## Mg13Ni10O24 (space group P-1)
r2SCAN+U results
B_0: 175 GPa

## RuSi2 (space group Cmce)
r²SCAN results
theoretical density: 6.25 g/cc
formation energy ΔE_cp relative to the most competing phases: -46 meV atom⁻¹
E_coh: 5.77 eV atom⁻¹